r2SCAN+rVV10 predicts that Th₅GaSe₄ [I4/m] has an orbital-resolved DOS at E_F for Ga 4s (eV⁻¹ per Ga atom) of 0.004, an orbital-resolved DOS at E_F for Ga 4p (eV⁻¹ per Ga atom) of 0.25, an orbital-resolved DOS at E_F for Th 6d (eV⁻¹ per Th atom) of 0.61, an orbital-resolved DOS at E_F for Th 5f (eV⁻¹ per Th atom) of 0.40 and an orbital-resolved DOS at E_F for Se 4p (eV⁻¹ per Se atom) of 0.044. r²SCAN gives Co₂CaCP [Cmcm] an orbital-resolved DOS at E_F for Ca 3d (eV⁻¹ per Ca atom) of 0.15, an orbital-resolved DOS at E_F for Co 3d (eV⁻¹ per Co atom) of 0.50, an orbital-resolved DOS at E_F for C 2p (eV⁻¹ per C atom) of 0.20 and an orbital-resolved DOS at E_F for P 3p (eV⁻¹ per P atom) of 0.14. r²SCAN gives Hf₈C₂N₃ [C2/m] an orbital-resolved DOS at E_F for Hf 5d (eV⁻¹ per Hf atom) of 0.48, an orbital-resolved DOS at E_F for C 2p (eV⁻¹ per C atom) of 0.13 and an orbital-resolved DOS at E_F for N 2p (eV⁻¹ per N atom) of 0.086. r²SCAN gives ZnNi₂Ta [Fm3̄m] an orbital-resolved DOS at E_F for Ta 5d (eV⁻¹ per Ta atom) of 1.22, an orbital-resolved DOS at E_F for Ni 3d (eV⁻¹ per Ni atom) of 0.81 and an orbital-resolved DOS at E_F for Zn 3d (eV⁻¹ per Zn atom) of 0.014.